DFT results

| formula | symmetry | case | measured | method | result |
|---|---|---|---|---|---|
| Cr3V2Si | P3m1, #156 | - | - | DFT (r2SCAN) | D_calc 6.24 g/cm³; energy above the convex hull of competing phases 115 meV/atom; E_coh 4.26 eV atom⁻¹; Fermi-level density of states 0.82 per eV per atom |
| CoMn3Sb5 | Cmc21, #36 | - | - | r2SCAN+rVV10 | D_calc 7.38 g/cm³; energy above the convex hull of competing phases 84 meV/atom; E_coh 3.39 eV atom⁻¹; Fermi-level density of states 0.40 per eV per atom |
| WNbSrO6 | Pmn21, #31 | - | - | DFT (r2SCAN) | D_calc 6.48 g/cm³; energy above the convex hull of competing phases 37 meV/atom; E_coh 6.54 eV atom⁻¹; Fermi-level density of states 0.16 per eV per atom |
| Au2RuTe3 | C2/c | no spin | - | r2SCAN+rVV10 | D_calc 10.81 g/cm³; E_coh 3.80 eV atom⁻¹; Fermi-level density of states 0.168 per eV per atom |
| Mo5N4 | Pmn21, #31 | treated as non-magnetic | - | DFT (r2SCAN) | D_calc 9.21 g/cm³; E_coh 5.72 eV atom⁻¹; Fermi-level density of states 0.308 per eV per atom |
| InScSr3Sb4 | C2, #5 | - | - | DFT (r2SCAN) | D_calc 4.76 g/cm³; energy above the convex hull of competing phases 55 meV/atom; E_coh 3.47 eV atom⁻¹ |
| Ba2LuO5 | Cm, #8 | - | - | DFT (r2SCAN) | D_calc 6.62 g/cm³; energy above the convex hull of competing phases 109 meV/atom; E_coh 5.46 eV atom⁻¹ |
| Ca2SiO4 | Cm | - | Ca2SiO4 (β, P21/c): density = 3.28 g/cm³ (293 K) | DFT (r2SCAN) | D_calc 3.08 g/cm³; energy above the convex hull of competing phases 131 meV/atom; E_coh 6.08 eV atom⁻¹ |
| BaGe2As2 | P42mc, #105 | - | density = 5.37 g/cm³ (single crystal, measured density) | DFT (r2SCAN) | D_calc 5.34 g/cm³; energy above the convex hull of competing phases -17 meV/atom; E_coh 3.73 eV atom⁻¹ |
| ordered Bi2Te0.5S2.5 | Pmn21, #31 | - | - | r2SCAN+rVV10 | D_calc 6.99 g/cm³; energy above the convex hull of competing phases 24 meV/atom; E_coh 3.21 eV atom⁻¹ |
| NiMgLa2O5 | Pnma, #62 | - | - | r2SCAN+U | D_calc 5.99 g/cm³; energy above the convex hull of competing phases 71 meV/atom |
| Rh2FeHf | I4/mmm, #139 | - | - | DFT (r2SCAN) | D_calc 12.02 g/cm³; energy above the convex hull of competing phases 108 meV/atom; E_coh 6.05 eV atom⁻¹; Fermi-level density of states 0.93 per eV per atom |
| RhBiO3 | Cmcm, #63 | - | - | SCAN | D_calc 9.84 g/cm³ |
| W3CrFe6Ge2 | P3m1 | - | - | DFT (r2SCAN) | D_calc 11.64 g/cm³; energy above the convex hull of competing phases 97 meV/atom; E_coh 5.22 eV atom⁻¹; Fermi-level density of states 0.41 per eV per atom |
| Ga2SbAs | I-42d | - | - | r2SCAN+rVV10 | D_calc 5.51 g/cm³; energy above the convex hull of competing phases 17 meV/atom; E_coh 3.29 eV atom⁻¹ |
| Nb6Si4H | Pm | - | - | DFT (r2SCAN) | D_calc 6.94 g/cm³; E_coh 6.06 eV atom⁻¹; Fermi-level density of states 0.498 per eV per atom |
| PdHf2O5 | P-1 | no spin | - | DFT (r2SCAN) | D_calc 9.41 g/cm³; E_coh 6.72 eV atom⁻¹ |
| AlMgLaTe4 | I-4, #82 | - | - | r2SCAN+rVV10 | D_calc 5.18 g/cm³; energy above the convex hull of competing phases 80 meV/atom; E_coh 3.92 eV atom⁻¹ |
| Pb8Pd8CoNbZr7 | R3m, #160 | - | - | DFT (r2SCAN) | D_calc 10.23 g/cm³; E_coh 4.74 eV atom⁻¹; Fermi-level density of states 0.298 per eV per atom |
| Ga2Sc | P6/mmm, #191 | - | - | r2SCAN+rVV10 | D_calc 5.90 g/cm³; E_coh 4.06 eV atom⁻¹; Fermi-level density of states 0.362 per eV per atom |
| ZrZnBi2O6 | Cmc21, #36 | - | - | r2SCAN+rVV10 | D_calc 8.25 g/cm³; E_coh 5.07 eV atom⁻¹ |
| RhTiS3 | P-31m | - | - | r2SCAN+rVV10 | D_calc 4.79 g/cm³; energy above the convex hull of competing phases 88 meV/atom; E_coh 5.07 eV atom⁻¹; Fermi-level density of states 0.52 per eV per atom |
| rock-salt SrO | Fm-3m | - | density = 4.99 g/cm³ (cubic, single crystal, 300 K), cohesive energy = 5.2008 eV per atom (cubic, 0 K) | DFT (r2SCAN) | D_calc 5.01 g/cm³; E_coh 5.29 eV atom⁻¹ |
| cesium strontium iodide | Pnma, #62 | - | CsSrI3 (Cmcm): density = 4.25 g/cm³ (single crystal, Eu-doped) | DFT (r2SCAN) | D_calc 4.15 g/cm³; energy above the convex hull of competing phases -13 meV/atom; E_coh 3.17 eV atom⁻¹ |